{"formula": "PdS2", "sg": "Pbca", "xc": "optB86b-vdW", "remark": "doubtful: it includes the strain energy of another functional's geometry", "heat of formation [eV per atom]": -0.40, "measured": "formation enthalpy = -19.4 kcal/mol (298 K)"}
{"formula": "ZnMgO2", "sg": "Pmmn", "case": "+3.6% uniaxial strain along [001], other dimensions held", "xc": "r²SCAN", "harmonic average of the effective mass of holes over crystal directions [m₀]": 1.347, "strain-induced change in total energy [meV/atom]": 11.62, "tension-positive uniaxial stress [GPa]": 10.63}
{"formula": "Y2GeSiO7", "sg": "Cm", "case": "+2% biaxial strain in the (001) plane, other dimensions held", "xc": "WC", "electron effective mass m* [m₀]": 0.47}
{"formula": "FePd3Cu3Al", "sg": "P-4m2", "xc": "PET-OMat-S (machine-learned potential)", "C44 [GPa]": 71.51}
{"formula": "LiBiTi2O6", "sg": "R3", "case": "+2% biaxial strain in the (0001) plane", "xc": "SevenNet-0 (machine-learned potential)", "mean atomic volume [Å^3/atom]": 12.2}
{"formula": "InYGeSiO7", "sg": "P1", "case": "+2% biaxial strain in the (001) plane, other dimensions held", "xc": "GGA-PBE", "remark": "doubtful", "harmonic average of the effective mass of holes over crystal directions [m₀]": 2.299}
{"formula": "Zr3GeO8", "sg": "I-42m", "case": "-0.5% uniaxial strain along [100]", "xc": "SevenNet-l3i5+D3(BJ) (machine-learned potential)", "strain-induced change in total energy [meV/atom]": 0.203, "tension-positive uniaxial stress [GPa]": -1.082}
{"formula": "Ta3CaPb2O9", "sg": "P4/mmm", "xc": "GGA-PBEsol", "mean atomic volume [Å^3/atom]": 13.0}
{"formula": "η2-AlCu", "sg": "C2/m", "case": "+1.2% biaxial strain in the (100) plane", "xc": "GGA-PBE", "distance from aluminum to the furthest atom in its first coordination sphere [Å]": 3.102, "εzz (z normal to the (100) plane) [%]": -0.786}
{"formula": "AlSc3N4", "sg": "R-3m", "xc": "GGA-PBE", "incompressibility [GPa]": 208}
{"formula": "Zn5SSe4", "sg": "R3m", "xc": "LDA", "mean atomic volume [Å^3/atom]": 21.2}
{"formula": "Al2YLaO6", "sg": "I-42m", "case": "at 12 GPa", "xc": "GGA-PBEsol", "mean atomic volume [Å^3/atom]": 9.9}
{"formula": "ScInAg2O4", "sg": "P-3m1", "case": "+1% biaxial strain in the (0001) plane", "xc": "GGA-PBEsol", "strain-induced change in total energy [meV/atom]": 1.572, "average in-plane stress (tensile positive) [GPa]": 2.091}
{"formula": "W2Se3S", "sg": "Cm", "xc": "LDA", "computed Eg [eV]": 0.95}
{"formula": "Ta2VN3", "sg": "P-6", "case": "-2.25% biaxial strain in the (0001) plane, other dimensions held", "xc": "LAK", "remark": "doubtful", "density of states within about 0.2 eV of the Fermi energy [states/eV per atom]": 0.147}
{"formula": "NiO", "case": "free-standing 2D crystal", "xc": "RPBE", "vacuum work function [eV]": 4.43}
{"formula": "Nb2SSe2Te", "sg": "P3m1", "case": "P3m1 order with 19% unlike pairs", "xc": "MACE-MPA-0 (machine-learned potential)", "remark": "doubtful: it includes the strain energy of another functional's geometry", "energy relative to the P3m1 ordering with 8% unlike pairs [meV/atom]": -0.534}
{"formula": "ZrHfGe2O8", "sg": "I-4", "case": "+2% biaxial strain in the (100) plane", "xc": "HSE06@PBE", "computed smallest direct gap [eV]": 5.624}
{"formula": "vacancy-ordered double perovskite Rb2TeCl6", "case": "-3.6% biaxial strain in the (001) plane, other dimensions held", "xc": "AM05", "electron effective mass m* [m₀]": 0.55}
{"formula": "CrNaSe2", "sg": "R-3m", "case": "+3% biaxial strain in the (0001) plane", "xc": "r²SCAN", "a [Å]": 3.871, "unit-cell edge length c [Å]": 19.82, "crystallographic density Dx [g/cm3]": 4.513, "⟨dNN⟩ [Å]": 2.696, "min. Se–1NN distance [Å]": 2.601, "distance from selenium to the furthest atom in its first coordination sphere [Å]": 2.601, "measured": "unstrained CrNaSe2 (R-3m): a = 3.732 Å"}
{"formula": "HfTi3O8", "sg": "Cm", "case": "+3.6% biaxial strain in the (001) plane", "xc": "HSE", "computed smallest direct gap [eV]": 4.015}
{"formula": "BiNaTe2", "sg": "P3m1", "case": "on the lattice of CuBiTe2", "xc": "GGA-PBE", "computed smallest direct gap [eV]": 0.415}
{"formula": "Cd3SeTe2", "sg": "I-4m2", "case": "-0.8% biaxial strain in the (001) plane", "xc": "GGA-PBEsol", "a [Å]": 4.471, "unit-cell edge length c [Å]": 19.20, "crystallographic density Dx [g/cm3]": 5.810, "⟨dNN⟩ [Å]": 2.729, "min. Se–1NN distance [Å]": 2.665, "distance from selenium to the furthest atom in its first coordination sphere [Å]": 2.665}
{"formula": "MnTiCa2O6", "sg": "P4/mmm", "xc": "PET-OMat-S (machine-learned potential)", "remark": "not the ground state", "mean atomic volume [Å^3/atom]": 11.4}